Calculated properties

DD-RSH-CAM run on wurtzite indium antimonide, Sb on the In site finished: (+/2+) charge transition level above the VBM = 0.20 eV, (+/2+) charge transition level below the CBM = 0.25 eV, (0/+) charge transition level above the VBM = 0.39 eV, (0/+) charge transition level below the CBM = 0.06 eV
r²SCAN with HSE06 band edges run on Sr4Nb2O9 (space group P63/m), Ti at the Nb position (remark: further charges may be stable) finished: (−/+) charge transition level above the VBM = 1.41 eV, (−/+) charge transition level below the CBM = 4.00 eV
HSE06 hybrid DFT run on Heusler Ru2TiSn, H at an interstitial site (remark: further charges may be stable) finished: (0/+) charge transition level above the VBM = 0.32 eV, (0/+) charge transition level below the CBM = 0.34 eV
HSE06 hybrid DFT run on Cu3VTe3S (space group R3m), Pm at the Cu position (remark: further charges may be stable; 4f levels left out) finished: (0/+) charge transition level above the VBM = 0.07 eV, (0/+) charge transition level below the CBM = 0.98 eV